Simulation summary

With r²SCAN, we obtain for tetragonal Ti₃Si in P4₂/n, tetragonal (at a temperature of 600 K) (remark: metallic, and in good metals electrons carry most of the heat; the lattice part leaves out scattering by electrons, so may be too high) a κL along a of 3.9 W m⁻¹ K⁻¹, a κL along b of 3.9 W m⁻¹ K⁻¹ and a κL along c of 5.1 W m⁻¹ K⁻¹.